Computed values

| Crystal | System | Functional | Remark | log10[uptake rate on Si₃N₄ / uptake rate on SiO₂] at 150 °C | log10[uptake rate on Si₃N₄ / uptake rate on SiO₂] at 250 °C | log10[uptake rate on Si₃N₄ / uptake rate on SiO₂] at 350 °C |
|---|---|---|---|---|---|---|
| amorphous Si3N4 with 4.3 NH2 and 4.3 NH per nm² versus amorphous SiO2 with 4.1 OH per nm² | initial uptake of tetraisopropoxohafnium with no inhibitor, precursor at 10 Pa | transition-state theory on HSE06-D3(BJ)//r2SCAN+rVV10 (no better than guessing on published processes) | r2SCAN+rVV10 missed its lab check on sticking probabilities; first steps on ideal surfaces, not a film's selectivity; one patch of a glass that a learned potential made; the slab has a lower form; this approach missed its lab check on selectivity | 0.0 | 0.0 | -0.4 |